With rev-vdW-DF2, we obtain for an ordered monolayer of the phosphonic acid C11H23O3P (R-PO(OH)2 → RPO3H* + H*, R = undec-10-enyl, H* on a surface anion) on bare rutile SnO2(110) (2.33 molecules per nm², 1 per cell) (remark: this kind of calculation missed its lab check; sensitive to the slab's thickness; protons moved, so the layer isn't quite the equation's product) a monolayer thickness (from the uncoated surface's top atom to the molecules', not counting H) of 8.0 Å.
Calculations on an ordered monolayer of the thiol C18H38S (R-SH → RS* + H*, R = octadecyl, H* on a surface anion) on bare tetragonal SrTiO3(001), SrO-ended (3.3 molecules per nm², 1 per cell) with rev-vdW-DF2 (remark: this kind of calculation missed its lab check) yield a monolayer thickness (from the uncoated surface's top atom to the molecules', not counting H) of 15.8 Å.
With rev-vdW-DF2, we obtain for an ordered monolayer of the phosphonic acid C6H2F5O3P (R-PO(OH)2 → RPO3H* + H*, R = pentafluorophenyl, H* on a surface anion) on bare m-HfO2(001) surface (2.53 molecules per nm², 2 per cell) (remark: this kind of calculation missed its lab check; protons moved, so the layer isn't quite the equation's product; includes a rearrangement of the surface) a monolayer thickness (from the uncoated surface's top atom to the molecules', not counting H) of 6.4 Å.
Calculations on an ordered monolayer of the amine C4H11N (R-NH2 → RNH2*, R = butyl) on bare CoSi2(111), ending in a Si-Co-Si trilayer (3.28 molecules per nm², 2 per cell) with rev-vdW-DF2 (remark: this kind of calculation missed its lab check; not every molecule is bonded to the surface) yield a monolayer thickness (from the uncoated surface's top atom to the molecules', not counting H) of 4.9 Å.